Within PBEsol, Ni₅Fe(110) [P4/mmm] (d_slab = 10.4 Å) is found to have a total magnetic moment per atom of 1.01 μ_B/atom.

VHf [Pm3̄m] was studied in r2SCAN, where its total magnetic moment per atom equals 1.47 μ_B/atom.

Within GAM, SnPd₂U₂ [P4/mbm] is found to have a total magnetic moment per atom of 1.16 μ_B/atom.

Al₂VHf₃C₂(112̄0) [P3m1] (d_slab = 7.9 Å) was studied in r2SCAN (remark: doubtful), where its total magnetic moment per atom equals 0.13 μ_B/atom.